| formula | system | functional | remark | HOMO energy relative to the vacuum level on the atom's side [eV] | absolute LUMO level on the vacuum scale, atom side [eV] |
|---|---|---|---|---|---|
| single Pt atom on free-standing monolayer 1H-MoTe2 with a single Mo vacancy | adsorption minimum, periodically repeated 62-atom sheet | HSE06+rVV10 on r2SCAN+rVV10 geometries | - | -5.07 | -4.08 |
| isolated W atom on a suspended pristine InSe monolayer | adsorption minimum, periodically repeated 64-atom sheet | r2SCAN+rVV10 | - | -4.69 | -4.17 |
| isolated Li atom on free-standing monolayer 1H-MoS2 stretched biaxially by 4%, with two closest-spaced S vacancies on opposite faces | adsorption minimum, periodically repeated 79-atom sheet | r2SCAN+rVV10 | - | -5.34 | -4.75 |
| Mn adatom on free-standing h-BN monolayer with one 90°-rotated bond (Stone-Wales defect) | binding site reached from above, in-plane periodic sheet, 72 atoms per cell excluding the adatom | r2SCAN+rVV10 | the atom heals the defect | -3.90 | -2.26 |